r2SCAN ΔSCF predicts that an O atom (of a hydroxyl; neighbours Zn at 1.96 Å (which has 5 O), In at 2.12 Å (4 O); H at 0.967 Å; 0.97 Å from the defect) at interstitial H (charge -1; as a hydroxyl; nearest metals Zn at 2.4 Å, Ga at 2.5 Å, In at 2.5 Å, In at 2.8 Å and Ga at 3.2 Å) in low-density amorphous structure of InGaZnO4 at 5.53 grams per cubic centimetre (remark: a learned potential made the glass; metals trap two of the electrons, and in HSE06 such forms are almost never as stable as charge +1; includes a lasting rearrangement of the glass; without the cell's charged background, about 0.2 eV higher per unit of positive charge) has a ΔBE(O 1s) relative to the O mean in the defect-free film of 0.99 eV.
LAK ΔSCF on r2SCAN geometries predicts that an O atom (of a hydroxyl; neighbours In at 2.18 Å (which has 5 O), In at 2.19 Å (5 O), In at 2.29 Å (7 O); H at 1.001 Å; 1.0 Å from the defect) at interstitial H (charge +1; as a hydroxyl; nearest metals In at 2.5 Å, In at 2.5 Å, In at 2.7 Å, In at 2.8 Å and In at 2.9 Å) in amorphous In2O3 (remark: a learned potential made the glass; without the cell's charged background, about 0.2 eV higher per unit of positive charge) has a ΔBE(O 1s) relative to the O mean in the defect-free film of 1.54 eV.
LAK ΔSCF on r2SCAN geometries gives an O atom (of a hydroxyl; neighbours Zn at 2.05 Å (which has 5 O), Zn at 2.06 Å (4 O), In at 2.37 Å (5 O); H at 0.966 Å; 0.97 Å from the defect) at interstitial H (charge +1; as a hydroxyl; nearest metals Zn at 2.5 Å, Zn at 2.6 Å, In at 2.8 Å, Zn at 2.8 Å and Zn at 2.9 Å) in non-crystalline In–Ga–Zn oxide with [In]:[Ga]:[Zn] = 1:1:2 (remark: a learned potential made the glass; without the cell's charged background, about 0.2 eV higher per unit of positive charge) a ΔBE(O 1s) relative to the O mean in the defect-free film of 1.89 eV.
HSE06 ΔSCF predicts that an O atom (bonded to 1 Al at 1.75 Å, 1 Ga at 1.85 Å and 1 Zn at 1.97 Å; 3.9 Å from the defect's centre; 0.2 Å into the amorphous InGa3Zn2O8 from the interface) at an O vacancy with added 2 H (charge +2; 0.9 Å into the amorphous InGa3Zn2O8 from the interface) in a stack of a-Al2O3 on a-InGa3Zn2O8 (remark: atoms' shifts narrowly missed their lab check; one small model of the interface; includes a wider rearrangement of the stack) has an O 1s BE shift vs. the same atom without the defect of 0.05 eV.
r2SCAN ΔSCF predicts that the O atom (of those within 4 Å) whose 1s level changes most at interstitial H (charge -1) in non-crystalline In–Ga–Zn oxide with [In]:[Ga]:[Zn] = 3:2:1 (remark: not checked against measurements; a learned potential made the glass; without the cell's charged background, about 0.2 eV higher per unit of positive charge; some sites aren't minima in HSE06; some sites include a lasting rearrangement of the glass; most sites probably have a lower form) has an O 1s ⟨ΔEb⟩ over 7 sites (zero at the mean O binding energy of the film without defects) of -0.15 eV, an O 1s binding energy minus its mean over O atoms in the defect-free film, lowest of 7 sites of -0.84 eV and a XPS binding-energy shift of O 1s from the oxygen average in the defect-free film (highest value among 7 sites) of 0.75 eV.
PBEsol ΔSCF on r2SCAN+rVV10 geometries predicts that an O atom (bonded to H and C, and to Cu of the surface; donating an H bond to O) of intact adsorbed hexafluoroacetylacetone (enol) on clean Cu(111) surface (coverage 1.14 per nm²) (remark: not checked against measurements) has a core-level O 1s binding-energy shift (relative to O bonded to H and C in gaseous Hhfac, after adding the adsorbate-free surface's work function) of -3.10 eV.
r2SCAN ΔSCF predicts that an O atom (neighbours Ga at 1.92 Å (which has 4 O), In at 2.11 Å (5 O), In at 2.17 Å (5 O), In at 2.27 Å (6 O)) in amorphous In-Ga-Zn oxide (In:Ga:Zn = 2:1:1) (defect-free, quenched sample 5) (remark: not checked against measurements; a learned potential made the glass) has a ΔBE(O 1s) relative to the O mean in the defect-free film of 0.54 eV.
r2SCAN ΔSCF predicts that a vacancy on the O sublattice in ZnO (zinc(II) oxide) (charge 0, atom: O with 4 Zn at 1.96 to 1.98 Å, 5.2 Å from the defect) (remark: such values missed their lab check) has an O 1s core-level binding energy shift from the defect-free crystal of 0.04 eV, an O 1s initial-state CLS vs. defect-free bulk of 0.04 eV and a final-state term of the O 1s CLS (referenced to the defect-free bulk) of 0.00 eV.
PBEsol ΔSCF on r2SCAN+rVV10 geometries predicts that an O atom (in CO2; bonded to C; accepting 2 H bonds from O) of reacted CO2 (turned into CHO3 (with OH from the slab, on Al)) on amorphous Al2O3 with 7.2 OH per nm² (coverage 0.90 per nm²) (remark: not checked against measurements; one small patch, and a learned potential made the glass; the surface is metastable, as it has a lower form; other products may be lower) has an O 1s core-electron binding energy shift (ΔCEBE) relative to O bound to C in an isolated CO2 molecule of -4.09 eV.
PBEsol ΔSCF on r2SCAN geometries gives an O atom (bonded to 3 Al at 1.76 to 1.80 Å; bonded to the added Al; 2.0 Å into the amorphous Al2O3 from the electrode's outer plane) at Al on Ta's site (0.3 Å outside the electrode's outer plane) in a stack of amorphous Al2O3 between TaN(001) electrodes with 4.8 more O per nm² (remark: atoms' shifts narrowly missed their lab check; one small model of the interface; the stack has a lower, rebuilt form; the shift's zero is unsure by a few tenths of an eV) an O 1s core-level shift relative to the mean binding energy 3 to 5.5 Å from the metal in defect-free amorphous Al2O3 of 0.33 eV, an O 1s core-level shift in the initial-state approximation, referenced to the average over sites 3–5.5 Å from the metal in defect-free a-Al2O3 of 0.54 eV and a final-state binding-energy shift ΔE_final of O 1s w.r.t. the site average in pristine a-Al2O3 at a distance of 3 to 5.5 Å from the metal of -0.21 eV.
PBEsol ΔSCF on r2SCAN+rVV10 geometries gives an O atom (bonded to C and Hf; accepting an H bond from O; one of 4 alike) of intact adsorbed Hf(OMe)4 on (2×1)-reconstructed Si(100) surface with one Si–OH and one Si–H per dimer, all Si–OH on the same side of the row (coverage 0.85 per nm²) (remark: not checked against measurements) a ΔBE(O 1s) vs. O bonded to C and Hf in Hf(OMe)4(g) of -0.95 eV.
LAK ΔSCF on r2SCAN geometries predicts that an O atom (neighbours Ga at 1.86 Å (which has 4 O), Ga at 1.90 Å (4 O), In at 2.19 Å (5 O); 2.61 Å from the defect) at interstitial H (charge -1; as H on metal; nearest metals Zn at 1.7 Å, Ga at 1.7 Å, Zn at 2.3 Å, Zn at 2.7 Å and Ga at 3.1 Å) in non-crystalline In–Ga–Zn oxide with [In]:[Ga]:[Zn] = 4:1:1 (remark: not checked against measurements; a learned potential made the glass; usually not the lowest form at this charge; without the cell's charged background, about 0.2 eV higher per unit of positive charge) has a ΔBE(O 1s) relative to the O mean in the defect-free film of 0.36 eV.
PBEsol ΔSCF on r2SCAN geometries predicts that an O atom (bonded to 3 Hf at 2.02 to 2.16 Å; 2.7 Å from the defect's centre; 4.4 Å into the monoclinic HfO2(010) from the electrode's outer plane) at C on O's site (2.2 Å into the monoclinic HfO2(010) from the electrode's outer plane) in a stack of monoclinic HfO2(010) between TiN(001) electrodes with 3.7 more O per nm² (remark: atoms' shifts narrowly missed their lab check; one small model of the interface; the shift's zero is unsure by a few tenths of an eV) has an O 1s core-level binding-energy shift ΔEB from the mean peak position 3 to 5.5 Å from the metal in monoclinic HfO2(010) with the defect absent of -0.58 eV, an initial-state part of the O 1s XPS chemical shift, measured from the mean line position 3–5.5 Å away from the metal in (010)-oriented monoclinic HfO2 with the defect absent of -0.41 eV and a final-state contribution to the O 1s core-level shift relative to the average line 3 to 5.5 Å from the metal in defect-free monoclinic HfO2(010) of -0.17 eV.
r2SCAN ΔSCF on r2SCAN+rVV10 geometries gives an O atom (bonded to N) of intact adsorbed NO on Ir(111) with one fcc-bound O atom per four top-layer Ir atoms (2×2 periodicity) (coverage 0.98 per nm²) (remark: not checked against measurements) a work-function-corrected O 1s binding energy shift vs. O with 2 bonded H neighbours in H2O vapour (Φ of the adsorbate-free surface added) of -1.42 eV, an initial-state O 1s binding energy shift (vs. O bound to 2 H in gaseous H2O, work function of the adsorbate-free surface added) of 4.62 eV and an O 1s binding-energy shift due to final-state effects, relative to oxygen bonded to 2 hydrogen atoms in gaseous H2O, after adding the work function of the surface without adsorbates of -6.04 eV.
r2SCAN ΔSCF predicts that an O atom (neighbours In at 2.05 Å (which has 5 O), In at 2.08 Å (5 O), In at 2.20 Å (6 O); 2.98 Å from the defect) at an O vacancy (charge +2; the missing O was bonded to 1 In, 1 Ga and 2 Zn; nearest metals Zn at 2.0 Å, Zn at 2.3 Å, In at 2.6 Å, Ga at 2.6 Å and In at 3.3 Å) in non-crystalline In–Ga–Zn oxide with [In]:[Ga]:[Zn] = 3:1:2 (remark: not checked against measurements; a learned potential made the glass; without the cell's charged background, about 0.2 eV higher per unit of positive charge) has a ΔBE(O 1s) relative to the O mean in the defect-free film of -0.47 eV.
HSE06 ΔSCF on r2SCAN geometries predicts that Ga on Hf's site next to a vacancy of O in HfZrO4 (Pc) (polar orthorhombic phase, Hf and Zr in alternate (001) planes, charge -1, on the O site with 2 Hf at 2.04 to 2.14 Å and 1 Zr at 2.17 Å, atom: O with 1 Ga at 2.14 Å, 2 Zr at 2.17 to 2.22 Å and 1 Hf at 2.23 Å, 2.1 Å from the defect) (remark: such values missed their lab check) has an O 1s BE shift referenced to the same crystallographic site in the pristine host of -0.55 eV and an O 1s core-level binding energy shift relative to the average over O sites in the perfect crystal of -0.32 eV.